* bare Mo(110) vs. AlN(0001) with θ(NH₂) = 0.75 and θ(NH₃) = 0.25 per top Al atom, initial uptake of MoCl5 after the inhibitor bis(dimethylamino)dimethylsilane (100 Pa; a full layer wherever it stays), 10 Pa precursor partial pressure: transition-state theory on rev-vdW-DF2//r²SCAN+rVV10 (no better than guessing on published processes) (remark: this method missed its lab check on sticking probabilities; first steps on ideal surfaces, not a film's selectivity; this approach missed its lab check on selectivity; uptake on AlN may be too low; uptake on Mo(110) is rough) decadic logarithm of the uptake rate ratio r(Mo(110))/r(AlN) at 250 °C 4.6, decadic logarithm of the uptake rate ratio r(Mo(110))/r(AlN) at 400 °C 4.7, decadic logarithm of the uptake rate ratio r(Mo(110))/r(AlN) at 550 °C 4.7